Simulation summary

Formula, Case, Functional, Remark, Average Mg nearest-neighbor distance [Å], Mg off-center displacement [Å], avg. NN bond length of the replaced host atom (undoped) [Å]
AlP (F-43m) with Mg replacing 3.12% of the Al atoms (7.6×10²⁰ cm⁻³), "periodic array of neutral dopants, at the undoped r2SCAN lattice, site symmetry -43m", r²SCAN, not checked against measurements, 2.486, 0.00, 2.372